Calculations on monoclinic GaAlN₂ (space group Cm) (56% unlike-species pairs, Cm ordering) with GGA-PBE yield a lattice constant a of 11.66 Å, a unit cell dimension b of 3.172 Å, a lattice parameter c of 7.520 Å, a calculated density of 4.626 g/cm³, a ⟨dNN⟩ of 1.918 Å and a cell angle beta (conventional cell) of 105.0 degrees.
Calculations on a sheet of GeAsSe with GGA-PBEsol (remark: without LO-TO splitting) yield a highest optical phonon frequency at Γ of 325 cm-1.
Calculations on trigonal MoSeTe (space group P3m1) (7% unlike-species pairs, P3m1 ordering) with DFT-LDA yield a calculated energy gap of 0.43 eV.
Calculations on In2GaAlSe6 (space group R3) with GGA-PBEsol yield a formation energy of -0.54 eV/atom.
With PBEsol+D3(BJ), we obtain for tetragonal BaO2 (space group I4/mmm) (+1.8% shear strain between [001] and [100]) a CBM effective mass of 0.56 m0.
With GGA-PBEsol, we obtain for tetragonal TaNbC₂ (space group P4/mmm) (in the unit cell of TaNbN₂) (remark: doubtful) a D(E) averaged from about 0.2 eV below to about 0.2 eV above EF of 0.325 states/eV per atom.
Calculations on cubic TiMg (space group Pm3̄m) with r²SCAN yield a volume per atom of 18.7 Å³ per atom.
Calculations on chalcopyrite CdSnP2 (space group I-42d) with r²SCAN yield a volume per atom of 25.5 Å³ per atom.
Calculations on orthorhombic WGeSi (space group Amm2) with r²SCAN yield a volume per atom of 14.2 Å³ per atom.
With rVV10, we obtain for orthorhombic Sc₂YN₃ (space group Immm) (remark: doubtful: the gap is so narrow that the bands may be crossed or inverted) a calculated energy gap of 0.06 eV.
Calculations on monoclinic HfZrTi₂Si₈ (space group Cm) (under 2 GPa pressure) with GGA-PBE yield a longest Zr–X distance (X = first-shell neighbor) of 2.998 Å and a dilatation ΔV/V of -1.511 %.
With SCAN, we obtain for trigonal GaAlSb₂ (space group P3m1) a formation energy of -0.17 eV/atom.
Calculations on Ti5CoSb9 (space group P4/n) with GGA-PBE yield a volume per atom of 21.1 Å³ per atom.
Calculations on tetragonal KNaAl₂Te₄ (space group I422) (+3% axial strain in the [001] direction) with vdW-DF-cx yield a volume per atom of 30.9 Å³ per atom.
With GGA-PBE, we obtain for orthorhombic NbW₂Mo₃ (space group Cmm2) (-3% (010) biaxial strain) a volume per atom of 15.7 Å³ per atom.
With optB88-vdW, we obtain for Cu3Au-type TiZn₃ (in the unit cell of TiPd₃) a calculated energy gap of 0.00 eV.
Calculations on SrPt5 (space group P6/mmm) with r²SCAN (remark: doubtful: it includes the strain energy of another functional's geometry) yield a formation energy of -0.60 eV/atom.
Calculations on tetragonal Li₂GeWO₆ (space group P4/m) with MACE-MPA-0 (machine-learned potential) yield a volume per atom of 10.5 Å³ per atom.
Calculations on LiNbO3-type LiTaO₃ (+1.2% (112̄0) biaxial strain) with GGA-PBEsol yield a lattice constant a of 5.165 Å, a lattice parameter c of 13.90 Å, a calculated density of 7.386 g/cm³, a ⟨dNN⟩ of 1.936 Å, a shortest O–X distance (X in the first shell) of 1.906 Å and a longest O–X distance (X = first-shell neighbor) of 2.294 Å. In the lab, unstrained LiTaO3 (R3c) shows a density of 7450 kg/m³ (single crystal, trigonal 3m). In the lab, unstrained LiTaO3 (rhombohedral R3c) shows a = 5.154, c = 13.784 Å.
With DFT-LDA, we obtain for monoclinic As₂P₅I₃ (space group Cm) (under 6 GPa pressure) a volume per atom of 21.1 Å³ per atom.
With r²SCAN, we obtain for rhombohedral CuBiH₄ (space group R3̄m) a volume per atom of 10.3 Å³ per atom.
With r²SCAN, we obtain for rhombohedral Fe₂CoNi (space group R3m) (remark: doubtful: it includes the strain energy of another functional's geometry) a formation energy of 0.03 eV/atom.
Calculations on cubic Ni₃O₄ (space group Fd3̄m) (+3% (001) biaxial strain) with PBE+U yield a D(E) averaged from about 0.4 eV below to about 0.4 eV above EF of 0.583 states/eV per atom, a ΔE vs. the undeformed cell of -19.38 meV per atom and a half-trace of the in-plane stress tensor (compression negative) of 3.486 GPa.
With AM05, we obtain for CdHgZnTe3 (space group Imm2) a direction-averaged hole mass mh (harmonic mean) of 0.100 m0.